First-principles data

Task: estimate the HSE06 hybrid DFT result for a single O vacancy in the near-interface region of an amorphous SiO2/(-201)-oriented β-Ga2O3 structure (site 0.9 Å inside β-Ga2O3, measured from interface 2, coordinated by 3 Ga) (remark: one site in one model; a metastable level; not converged with the cell's size; this method missed its lab check).
Answer: transition level above valence band of β-Ga2O3 (+2/+1) 2.91 eV, transition level below conduction band of β-Ga2O3 (+2/+1) 1.28 eV, transition level above valence band of amorphous SiO2 (+2/+1) 3.28 eV and transition level below conduction band of amorphous SiO2 (+2/+1) 4.19 eV

Task: estimate the HISS result for an O vacancy with added S near the interface of amorphous Al2O3 on β-Ga2O3(-201) (1.1 Å into β-Ga2O3 from interface 1) (remark: one site in one model; the same calculation in HSE06 missed its lab check).
Answer: transition level above valence band of β-Ga2O3 (+2/0) 2.46 eV